First-principles data

CCSD(T)-corrected RPA+rSE//r²SCAN+rVV10 predicts that Mo(CO)6 adsorbed on α-cristobalite SiO2(101) with 4.9 Si-CH3 per nm² (coverage 0.61 per nm², intact) (remark: not checked against measurements) has an adsorption energy (negative if bound) of -0.37 eV. PBE0-D3(BJ)//ωB97X-D3(BJ) gives the gas-phase ligand exchange Co(CH2CHCH2)(CO)3 + BCl3 → CoCl(CO)3 + BCl2CH2CHCH2 (remark: not checked against measurements; part of the path wasn't followed, so the barrier may be higher) a transition-state enthalpy at 298 K (relative to the separated reactants, singlet path, step 1 of 2) of 69.9 kJ/mol. HSE06 predicts that osmium substituting for aluminum (OsAl) in aluminum nitride (charge +2, spin 1/2, about Cs symmetry, nucleus: Al with 4 N at 1.85 to 1.97 Å, 3.15 Å from the atom with the most spin, mean of 2 alike) (remark: the isotropic part lacks core polarization) has a principal ²⁷Al hyperfine value (smallest in size) of 10.4 MHz, a principal ²⁷Al hyperfine value (middle in size) of 10.8 MHz and a principal ²⁷Al hyperfine value (largest in size) of 17.2 MHz. HISS gives a Ge dangling bond (backed by two Ge and one O) with added OH near the interface of GeO2 on Ge(001) (0.8 Å into the Ge from interface 1) (remark: one site in one model; the site was built around H, so may be tight; a lower structure may be missing; the passivant also bonds to other atoms; its depth differs with its charge; not checked against measurements) a passivation reaction energy (negative if exothermic) exchanging atoms with O2 molecules and H2 molecules (Fermi level at mid-gap of Ge) of -3.56 eV and a passivation reaction energy (negative if exothermic) from H2O, releasing 1/2 H2 (Fermi level at mid-gap of Ge) of -0.81 eV. r²SCAN with HSE06 band edges predicts that carbon substituting for zinc (CZn) in ordered Mg₀.₂₅Zn₀.₇₅Se (P4̄3m, No. 215) (an ordered alloy) (remark: a charge may not be stable) has a lowest stable charge of -3 e. HSE06 predicts that platinum substituting for titanium (PtTi) in rutile titanium dioxide (charge +2, spin 1, about C1 symmetry, nucleus: O with 1 Pt at 1.91 Å and 2 Ti at 2.14 to 2.16 Å, with the most spin, mean of 2 alike) has an isotropic ¹⁷O hyperfine coupling a of -23.8 MHz, an axial ¹⁷O hyperfine coupling b (A∥ = a + 2b) of -48.1 MHz, a quadrupole coupling eQVzz/h of ¹⁷O of 8.32 MHz, a field-gradient asymmetry η of 0.55, a net spin on the atom (in its Voronoi cell) of 0.614 electrons and a net s spin on the atom (in its PAW sphere) of 0.010 electrons. r2SCAN gives ruthenium (Fm3̄m, No. 225) (in compression along [111], other stresses relaxed) (remark: past the first instability in r2SCAN) a stiffness of the softest long-wavelength acoustic wave (at 6% compressive strain) of 103.3 GPa, a stiffness of the softest long-wavelength acoustic wave (at 8% compressive strain) of 84.8 GPa and a stiffness of the softest long-wavelength acoustic wave (at 14% compressive strain) of 17.1 GPa. HSE06 predicts that oxygen interstitial near the heterointerface of an amorphous HfO₂ film on amorphous InGa₃Zn₂O₈ (0.7 Å into the amorphous HfO2 from interface 1, bonded to 1 O at charge +2, bonded to 2 Hf + 2 Zn at charge -2) (remark: one site in one model; its depth differs with its charge) has a net spin moment (charge state +1) of 1 μB, a length of the O atom's shortest bond, to O (charge state +1) of 1.314 Å, an intrinsic atomic orbital (IAO) charge of the O atom (charge state +1) of -0.21 e and a largest Hirshfeld spin of one atom, on O (charge state +1) of 0.58 μB. r²SCAN+rVV10 predicts that a surface Ti atom (bonded to H and 8 Si; 0.1 Å below the adsorbate-free surface's top heavy atom) beside reacted AlHMe2 (split into C2H6Al (on Si and Ti) and H (on Si and Ti)) on clean C54-TiSi₂(001) (coverage 0.64 per nm²) (remark: the thin slab distorts; the surface is metastable, as it has a lower form; other products may be lower) has a bond length Ti-H of 1.92 Å, a shortest bond length Ti-Si of 2.50 Å and a longest bond length Ti-Si of 2.82 Å. rev-vdW-DF2 on r²SCAN+rVV10 geometries predicts that one Ga atom on free-standing graphene with a six-atom hole (one ring) whose 6 rim atoms each carry one F (remark: the same calculation in r2SCAN+rVV10 missed its lab check) has an energy relative to the free atom (at the transition state for passing through) of -0.48 eV and an energy relative to an adatom on the pristine sheet (at the transition state for passing through) of 0.54 eV. rev-vdW-DF2 on r²SCAN+rVV10 geometries predicts that one Mg atom on a free-standing 1H-WSe₂ monolayer with an Se tetravacancy, two adjacent sites vacant in both the top and bottom faces (remark: the same calculation in r2SCAN+rVV10 missed its lab check) has a binding energy (at its deepest site, against the free atom, positive if bound) of 1.62 eV, an energy relative to the free atom (at the transition state for passing through) of 0.12 eV, an energy relative to an adatom on the pristine sheet (at its deepest site) of -1.36 eV and an energy relative to an adatom on the pristine sheet (at the transition state for passing through) of 0.37 eV. rev-vdW-DF2 predicts that CH on Se's site in free-standing monolayer 1T-HfSe2 (remark: depends on the cell's size; not checked against measurements) has a formation energy when neutral (from graphite, H2 gas and solid Se) of 2.49 eV. r²SCAN on r²SCAN+rVV10 geometries predicts that the reaction Si-N + CH3OH → Si-OCH3 + H-N of one molecule with one Si-N bond in amorphous Si2N2O (at one 1.72 Å bond picked as typical, with the attacked Si bonded to 4 N, and the leaving N to 3 Si at angles of 118° and 128° to the bond) (remark: the same calculation in r2SCAN+rVV10 missed its lab check on reaction energies; a learned potential made the glass; other bonds change too; the attacked bond doesn't fully break) has a reaction energy (from the free gas and the empty glass, negative if favourable) of 2.46 eV. PBEsol at r²SCAN's lattice predicts that the nitrogen-selenium pair (NAs–SeAs) in gallium arsenide (charge +1, Cs symmetry, local vibrational mode: the 3rd highest of 3) has a harmonic wavenumber (64-site cell, one k-point) of 427 cm-1. r²SCAN-D4//ωB97X-D3(BJ) predicts that the Si(CH₂)(CH₃)₃ + HBr abstraction channel of the gas-phase Br + Si(CH₃)₄ reaction has a reaction enthalpy at 298 K of 40.7 kJ/mol. rev-vdW-DF2 predicts that Mo(cyclo[CCHCHCHCH]) adsorbate on the Si-terminated Mo₅Si₃(110) slab has a net Bader charge on the adsorbate of -0.28 e, a work function change on adsorption (one adsorbate per 1.01 nm²) of -0.62 eV and a highest harmonic wavenumber of the adsorbate of 3150 cm-1. HSE06 predicts that the hafnium-vacancy pair (HfLa–VO) in hexagonal lanthanum oxide (P3̄m1, No. 164) (charge -2, spin 3/2, on the O site with 4 La at a mean 2.39 Å, about C3v symmetry, nucleus: La with 7 O at 2.36 to 2.80 Å, 3.69 Å from the atom with the most spin) (remark: the ground state is unsure) has a net spin on the atom (in its Voronoi cell) of 0.149 electrons, a net s spin on the atom (in its PAW sphere) of 0.004 electrons, a net p spin on the atom (in its PAW sphere) of 0.009 electrons, a net d spin on the atom (in its PAW sphere) of 0.038 electrons and a net f spin on the atom (in its PAW sphere) of 0.018 electrons. r²SCAN+rVV10 predicts that the reaction P-O + HCl → P-Cl + H-O of one molecule with one P-O bond in borophosphosilicate glass with a 3:2:14 molar ratio of boron to phosphorus to silicon (model composition Si₂₈B₆P₄O₇₅) (at one 1.58 Å bond picked for a low product, with the attacked P bonded to 4 O, and the leaving O to 1 P and 1 Si at an angle of 122° to the bond) (remark: this method missed its lab check on reaction energies; the glass is a bond-switching model; other bonds change too; the molecule splits at another bond first) has a reaction energy (from the free gas and the empty glass, negative if favourable) of -0.16 eV. binary-encounter-Bethe (BEB) theory on G0W0 levels//ωB97X-D3(BJ) gives gaseous HfCl3(NHtBu) (name: (tert-butylamido)trichlorohafnium) (remark: not checked against measurements) an electron-impact ionization rate coefficient (Maxwellian electrons, kT = 2 eV) of 5e-16 m³/s, an electron-impact ionization rate coefficient (Maxwellian electrons, kT = 3 eV) of 4.8e-15 m³/s, an electron-impact ionization rate coefficient (Maxwellian electrons, kT = 5 eV) of 3.5e-14 m³/s and an electron-impact ionization rate coefficient (Maxwellian electrons, kT = 10 eV) of 1.9e-13 m³/s. LAK on r²SCAN geometries gives a Ga atom (neighbours O at 1.81, 1.86, 1.92 and 1.97 Å; nearest metal Ga at 2.85 Å; 3.72 Å from the defect) at an O vacancy (charge +2; the missing O was bonded to 2 In and 1 Ga; nearest metals Ga at 2.0 Å, In at 2.3 Å, In at 2.5 Å, Ga at 2.7 Å and In at 3.0 Å) in a-InGaO (In:Ga = 2:1) (remark: such values missed their lab check; a learned potential made the glass) a quadrupole coupling C_Q of ⁷¹Ga of -25.9 MHz and a field-gradient asymmetry η of 0.79. LAK on r²SCAN geometries predicts that an O atom (bonded to 1 Ga and 3 Zn; 2.71 Å from the defect) at an O vacancy holding one H (charge +1; as H on metal; the missing O was bonded to 1 Ga and 2 Zn; nearest metals Zn at 1.7 Å, Zn at 1.9 Å, Ga at 2.4 Å, Zn at 2.8 Å and Zn at 2.8 Å) in a-GaZnO (Ga:Zn = 1:5) (remark: such values missed their lab check; a learned potential made the glass) has a quadrupole coupling C_Q of ¹⁷O of -2.85 MHz. PBEsol ΔSCF on r²SCAN geometries predicts that N on O's site next to P on Si's site in HfSiO4 (I41/amd) (charge 0, atom: Hf with 1 N at 2.11 Å and 7 O at 2.12 to 2.30 Å, 2.1 Å from the defect) (remark: such values missed their lab check, which had only other elements; the frozen core may make Hf's shifts 10 to 20% too large) has a core-level Hf 4f binding-energy shift (relative to the perfect crystal) of -0.40 eV. r²SCAN ΔSCF on r²SCAN+rVV10 geometries gives a Si atom (in C3H9Si; bonded to 3 C, and to F of the surface) of reacted SiMe3Cl (split into C3H9Si (on F) and Cl (on Zn)) on fluorinated wurtzite ZnO(101̄0) (F coverage 11.9 nm⁻²) (coverage 0.75 per nm²) (remark: not checked against measurements; the surface is metastable, as it has a lower form; other products may be lower) a core-level Si 2p3/2 binding-energy shift (relative to Si bonded to 3 C and Cl in gaseous SiMe3Cl) of 0.31 eV, an initial-state part of the Si 2p3/2 shift (relative to Si bonded to 3 C and Cl in gaseous SiMe3Cl) of 0.92 eV and a final-state (screening) part of the Si 2p3/2 shift (relative to Si bonded to 3 C and Cl in gaseous SiMe3Cl) of -0.61 eV. r²SCAN+rVV10 gives the reaction Si-OH + HBr → Si-Br + H2O of one molecule with one Si-OH bond in a-SiO₂ (1 OH per 6 Si, Si₃₆O₇₅H₆ supercell) (at one 1.61 Å bond picked as typical, with the attacked Si bonded to 4 O, and the leaving O to 1 H and 1 Si at an angle of 121° to the bond, at the transition state) (remark: the glass is a bond-switching model; the highest of 2 saddles; a higher saddle may lie on the way) an imaginary wavenumber with the rest of the glass held still of 108 cm-1, a distance from the attacked Si to the leaving O of 2.59 Å, a distance from the attacked Si to the molecule's Br of 2.21 Å, a distance from the molecule's Br to the transferred H of 2.72 Å and a distance from the leaving O to the transferred H of 0.97 Å.